Compound, Space group, System, Theory, Result
cesium peroxide (CsO), No. 71, P = 4 GPa, PBE, maximum distance from Cs to its first-shell neighbors 3.005 angstrom; (V − V_0)/V_0 -12.86 %
ordered Cs1.5K0.5AgSb, No. 6, "(001) biaxial strain, ε = -1.5%", PBE, maximum distance from Cs to its first-shell neighbors 5.006 angstrom; (001) out-of-plane strain 2.060 %
ordered CsAuBr2.5Cl0.5, No. 42, "(001) biaxial strain, ε = +3%", PBE, maximum distance from Cs to its first-shell neighbors 4.183 angstrom; (001) out-of-plane strain -1.529 %
Cs2TeSe2, No. 36, -, PBE, maximum distance from Cs to its first-shell neighbors 4.235 angstrom
PbCs2O3, No. 36, P = 2 GPa, PBEsol, maximum distance from Cs to its first-shell neighbors 3.258 angstrom; (V − V_0)/V_0 -4.297 %